At the HISS level, (V_N + H) near the interface of polar-oriented Al₀.₂₅Ga₀.₇₅N with overlying Si₃N₄ (1.4 Å from interface 1 on the Al₀.₂₅Ga₀.₇₅N side, metal-face Al₀.₂₅Ga₀.₇₅N(0001) in contact with Si₃N₄) (remark: one site in one model; shallow levels aren't counted; the passivant doesn't stay bonded at the defect; its depth differs with its charge) shows a stable charge state at the VBM of Al₀.₂₅Ga₀.₇₅N of 4 e and a q (E_F at Al₀.₂₅Ga₀.₇₅N CBM) of 0.00 e.